Simulation summary

When a neutral Mg vacancy defect (VMg) (site 1 of 2) in Mg4ZnO5 (#166) (40-atom supercell) is calculated with GGA-PBE (remark: doubtful: the moment doesn't fit the electron count, so bands are partly filled on this k-mesh), the total spin magnetic moment of the cell is 1.816 μ_B and the maximum spin magnetic moment on a single atom is 0.215 μ_B. When Sn2PbCdZnSe5 (#8) is calculated with AM05 (remark: doubtful: it includes the strain energy of another functional's geometry), the heat of formation is -0.45 eV per atom. We ran GGA-PBE on the (11-20) surface of rhombohedral Al4C3 (R-3m) (6.7 Å film) and found that its surface energy is 1.78 J m⁻². When KBiF6 (#206) is calculated with PET-MAD-S 1.6+D3(BJ) (machine-learned potential), the heat of formation is -2.42 eV per atom. When Cs3KCl2I2 (#139) is calculated with PET-OMAD-S (machine-learned potential), the bulk modulus K is 13 GPa. When a substitutional Ga impurity at the Si site (GaSi) (site 3 of 3) in BaSi2 (#62) (substitution level 1/16) is calculated with GGA-PBEsol, the cell parameter a is 8.851 angstrom, the unit-cell parameter b is 6.687 angstrom, the cell length c is 11.34 angstrom, the average bond length at the dopant site (3 nearest neighbors) is 2.625 angstrom and the relative change in volume per atom is -0.215 %. We ran LAK on HfTi2ZrO8 (P422) (remark: doubtful: it includes the strain energy of another functional's geometry) and found that its enthalpy of mixing ΔH_mix from the P-42m end members Hf3ZrO8 and Ti3ZrO8 is -39.89 meV/atom. When B substituting for Zn in Cu2ZnGeSe4 (I-4) (1 in 4) is calculated with PBE+rVV10L (remark: doubtful: it includes the strain energy of another functional's geometry), the energy of substitution is 2.27 eV. We ran GGA-PBE on pyrochlore Y2Zr2O7 and found that its heat of formation is -3.48 eV per atom. In experiments on Y2Zr2O7 (Fm-3m), the formation enthalpy is -985.18 kcal/mol (298 K). When a nanosheet of Pt2SSe3 (#6) (1 ML) is calculated with DFT-LDA (remark: doubtful), the VBM depth below vacuum is 5.81 eV. We ran GGA-PBEsol on InScAl2O6 (#14) and found that its shortest interatomic distance is 1.768 angstrom. We ran GGA-PBEsol on the (001) surface plane of Ta2O5 (#12) (d_slab = 3.4 Å) and found that its surface energy is 1.01 J m⁻². We ran GGA-PBE on a substitutional Sn impurity at the Al site (SnAl) (site 2 of 4) in TiTaAl4 (#74) (substitution level 1/16) and found that its cell parameter a is 4.012 angstrom, its unit-cell parameter b is 3.971 angstrom, its cell length c is 24.72 angstrom, its average bond length at the dopant site (12 nearest neighbors) is 2.883 angstrom and its relative change in volume per atom is 2.082 %. We ran GGA-PBE on a nanosheet of InGaTe2 (remark: doubtful) and found that its conduction band minimum below the vacuum level is 3.78 eV. When the (110) surface plane of IrRhAl2 (#123) (d_slab = 4.2 Å) is calculated with DFT-LDA (remark: doubtful: it includes the strain energy of another functional's geometry), the surface energy is 2.47 J m⁻². We ran GGA-PBEsol on a substitutional In impurity at the Ge site (InGe) in GeSiO4 (#109) (substitution level 1/6) (remark: doubtful) and found that its total spin magnetic moment of the cell is 0.276 μ_B and its maximum spin magnetic moment on a single atom is 0.024 μ_B.